First-principles data

Calculations on ZrHfN₂ (R3̄m) with r²SCAN yield a magnetic moment per atom of 0.00 Bohr magnetons per atom.
Calculations on AlYH₆ (R3̄m) with HSE yield a magnetic moment per atom of 0.00 Bohr magnetons per atom.